Computed values

* calcium magnesium disilicate (CaMgSi₂O₆) (C2/c, #15): r²SCAN bulk modulus 88 GPa; vs experiment: bulk modulus 113 GPa (clinopyroxene, 298 K, adiabatic)
* C15 Ir₂Y (Fd3̄m, #227): r²SCAN bulk modulus 214 GPa